Simulation summary

Q: What does MACE-MPA-0 (machine-learned potential) give for Co$_{3}$PdFe$_{2}$ in P3m1?
A: The bulk modulus is 174 GPa.

Q: What does EAM (force field) give for Al (+1% uniaxial strain along [111])?
A: The energy relative to the unstrained cell is 0.441 meV/atom and the uniaxial stress, positive in tension is 0.878 GPa.

Task: estimate the r²SCAN result for ordered InP$_{0.5}$As$_{0.5}$ in P$\bar{4}$m2 (+4.5% shear strain between [001] and [100]).
Answer: calculated smallest direct gap 0.381 eV

Q: What does PBEsol give for ordered In$_{0.25}$Ga$_{0.5}$Al$_{0.25}$P in Amm2 (-3% biaxial strain in the (100) plane)?
A: The lowest optical phonon at the zone centre (negative if imaginary) is 53.88 cm⁻¹.